First-principles data

Calculations on an interstitial Ta atom in 2H-molybdenum disulphide with DD-RSH-CAM (remark: a lower state may be missing; spin-orbit coupling matters here, and is left out; a less sure level; less sure for a partly filled d or f shell; a charge may not be stable; this method missed its lab check) yield a (+2/+1) double donor level below the conduction band of 0.36 eV and a (+1/0) donor level below the conduction band of 0.27 eV.

With HSE06, we obtain for oxygen vacancy (V_O) in amorphous indium gallium zinc oxide with In:Ga:Zn = 1:1:2 (simulation cell of 162 atoms, sample ID 4) (remark: a learned potential made the glass; not checked against measurements; the RPA puts such levels lower in energy) an E$_{CBM}$ − ε(+2/0), each charge state in its own ground-state site of 0.04 eV.

With HSE06, we obtain for oxygen vacancy (V_O) in amorphous indium gallium zinc oxide with In:Ga:Zn = 1:3:6 (average over sites) (remark: a learned potential made the glass; not checked against measurements; the RPA puts such levels lower in energy; some of its traps are shallow in r2SCAN, and may ionise in a larger cell) a (+2/0) transition level below the conduction band of 0.06 eV and a trap depth below E$_{C}$ of the (+2/0) level, after any downhill migration hop in each charge state of 0.01 eV.

With HISS, we obtain for interstitial hydrogen in amorphous indium tin zinc oxide (In:Sn:Zn = 1:1:1) (average over sites) (remark: a learned potential made the glass; not checked against measurements) a (+1/-1) transition level below the conduction band minimum (only hydride configurations counted for charge -1) of -0.83 eV.